{"formula": "tetragonal MgMnGe (magnesium manganese germanide)", "sg": "P4/nmm", "case": "(100) face, 9.7 Å film", "xc": "PBE", "specific surface energy [J m-2]": 1.32}
{"formula": "orthorhombic ordered Ge0.5Si0.5O2 (100) surface", "sg": "Cmmm", "case": "12.3 Å film", "xc": "PBE", "specific surface energy [J m-2]": 0.99}
{"formula": "monoclinic Al2GeSiO7 (010) surface", "sg": "Cm", "case": "11.8 Å film", "xc": "WC", "CBM depth below vacuum [eV]": 4.08}
{"formula": "tetragonal ordered Hf0.5Ti0.5O2", "sg": "P-42_1m", "xc": "HSE06", "calculated minimum direct band gap [eV]": 3.943}
{"formula": "orthorhombic TiVO4 (titanium vanadium oxide)", "sg": "Cmmm", "case": "(010) face, 9.8 Å film", "xc": "PBEsol", "density of electronic states g(E) within roughly 0.2 eV on either side of the Fermi level [states/eV per atom]": 0.345, "spin polarisation near the Fermi level [%]": 99.11, "largest local spin magnetic moment μ_spin [Bohr magnetons]": 1.330}
{"formula": "monoclinic MgCu2SnSe4 (magnesium copper tin selenide)", "sg": "C2/m", "case": "(100) face, 12.6 Å film", "xc": "PBEsol", "density of electronic states g(E) within roughly 0.2 eV on either side of the Fermi level [states/eV per atom]": 0.396}
{"formula": "boron nitride", "case": "point defect Al_B in a sheet, 1 in 16", "xc": "LDA", "remark": "doubtful", "IP [eV]": 6.14}
{"formula": "monoclinic HfPtSe4 (hafnium platinum selenide)", "sg": "C2/m", "case": "ultrathin sheet, 1 layer", "xc": "PBE+D3(BJ)", "IP [eV]": 5.15}
{"formula": "orthorhombic ordered Ba0.5Sr0.5SiN2", "sg": "Cmc2_1", "xc": "PBEsol", "hole conductivity effective mass (directional harmonic mean) [m₀]": 0.798, "excess enthalpy over a mechanical mixture of Cmce BaSiN2 and Cmce SrSiN2 [meV/atom]": 13.45}
{"formula": "tetragonal ordered Hf0.5Zr0.5N", "sg": "P4/nmm", "case": "point defect Cl_N (next to 5 Hf and 1 Zr), 1 in 16", "xc": "SevenNet-l3i5 (machine-learned potential)", "ΔE_sub [eV]": 3.24}
{"formula": "orthorhombic NbWMoSi6 (niobium tungsten molybdenum silicide)", "sg": "Fmm2", "xc": "PBEsol", "formation energy per atom [eV atom⁻¹]": -0.54}
{"formula": "tetragonal lithium hexafluoroplatinate(IV)", "sg": "P4_2/mnm", "case": "(001) face, 18.3 Å film", "xc": "rSCAN", "calculated E_gap [eV]": 2.85}